First-principles data

formula, space group, method, remark, energy of mixing from ScRuIn and ScFeIn in the I4mm structure [meV/atom]
Sc4FeRu3In4, #44, r2SCAN, "doubtful: a missing or small moment may come from starting with too little spin, or none", 41.31